Crystal & Space group & measured & Theory & Elastic modulus C$_{33}$ [GPa] & Elastic modulus C$_{44}$ [GPa] & Polycrystalline Poisson's ratio ν (Hill average) & Calculated Vickers hardness (empirical relation) [GPa] & Longitudinal wave velocity of the polycrystalline aggregate [km s⁻¹] & Polycrystalline transverse sound velocity [km s⁻¹] \\
\hline
bct Si & I4/mmm, no. 139 & Si (Fd-3m): longitudinal speed of sound 9101 m/s, transverse speed of sound 5.34 km/s; Si (cubic, Fd-3m): Knoop hardness 1150 kgf/mm², or 11.28 GPa (298 K); Si (diamond cubic, Fd-3m): Poisson's ratio 0.28 (300 K, (100) orientation) & PW91 & 182.4 & 50.59 & 0.257 & 7.113 & 8.170 & 4.670 \\